Calculated properties

Formula  System  Theory  Remark  Activation energy from the adsorbed reactant [eV]
reaction chd* → cyclo[CH2CHCHCHCHCH]* + H* on Rh(111) precovered with 1.9 (EtCp) per nm²  1.57 nm² cell, chd: 1,3-cyclohexadiene  rev-vdW-DF2  this method missed its lab check on clean surfaces' barriers  0.35